Calculated properties

When the monoclinic WNbCN (010) surface [Cm] (thickness t = 8.7 Å) is calculated with DFT (LDA), the mean distance to the nearest neighbour is 2.100 Å, the distance between the film's outermost nuclei is 7.181 Å and the shortest distance between two atoms is 1.978 Å.
When the orthorhombic WCoP (001) surface [Pnma] (thickness t = 6.7 Å) is calculated with DFT-PBE, the mean distance to the nearest neighbour is 2.252 Å, the distance between the film's outermost nuclei is 5.535 Å and the shortest distance between two atoms is 2.153 Å.
When the zinc blende AlN (110) surface (thickness t = 6.2 Å) is calculated with DFT-PBE, the mean distance to the nearest neighbour is 1.832 Å, the distance between the film's outermost nuclei is 4.644 Å and the shortest distance between two atoms is 1.795 Å.
When the tetragonal AlInCuMn (110) surface [P4mm] (thickness t = 6.3 Å) is calculated with DFT-PBE, the mean distance to the nearest neighbour is 2.625 Å, the distance between the film's outermost nuclei is 4.991 Å and the shortest distance between two atoms is 2.540 Å.